First-principles data

Within hybrid DFT (HSE06), a defect pair of aluminum substituting for hafnium and tantalum substituting for hafnium in ordered Hf0.5Zr0.5O2 (Pc) (compositionally ordered alloy) (remark: the host may rearrange around Al_Hf–Ta_Hf(+2)) is found to have an ε(2+/+) − Ev of 0.40 eV and an Ec − ε(2+/+) of 5.18 eV.